Calculated properties

According to r2SCAN+rVV10, Sc3Bi2Te (space group C2/m) has a formation energy of -1.02 eV/atom. At the r2SCAN meta-GGA level, Sc2CrC3 (space group Pbam) shows a formation energy of -0.48 eV/atom.